Computed values

Crystal	Space group	Case	Functional	Remark	Result
Zr4Nb2C3N3	C2/m	Bi substituting for Zr, 1 in 12	r²SCAN+SOC	doubtful: it includes the strain energy of another functional's geometry	substitutional energy 8.1 eV
(010)-oriented monoclinic Mn2TiSe4 surface	Cm, No. 8	d_slab = 5.2 Å	r2SCAN	-	highest spin magnetic moment among all atomic sites 4.357 μB
rhombohedral Ba2CaPt7Al2	R-3m, No. 166	-	r²SCAN+rVV10	-	density of states within about 0.4 eV of the Fermi energy 0.360 states/eV per atom
monoclinic HfZrS2Se2	P2_1/m, No. 11	two-dimensional crystal, 2 layers thick	HISS	doubtful: the k-points may have missed a band edge, or a crossing of bands	EA 5.0 eV
monoclinic HfZrSn2S8	P2/m, No. 10	-	rev-vdW-DF2	-	mean atomic volume 23 Å³/atom
Sc2Te	P4/nmm	-	PBEsol	-	mean atomic volume 25 Å³/atom
orthorhombic Pt3NiCuAl7	Amm2, No. 38	-	optB88-vdW	-	density of states within about 0.4 eV of the Fermi energy 0.371 states/eV per atom
(110)-oriented cubic ScTiIrNi surface	F-43m, No. 216	d_slab = 10.9 Å	HSE06	-	density of states within about 0.2 eV of the Fermi energy 0.525 states/eV per atom